## cubic TaNb3B4 (Pm-3m, cubic)
DFT (LDA) results
density of states within about 0.2 eV of the Fermi level: 0.217 states/eV per atom

## tetragonal ScPt6Ag (P4/mmm, tetragonal), biaxially strained by +1.6% in the (001) plane
DFT-r2SCAN results
density of states within about 0.2 eV of the Fermi level: 0.939 states/eV per atom
energy relative to the unstrained cell: 6.395 meV/atom
mean in-plane stress, positive in tension: 3.821 GPa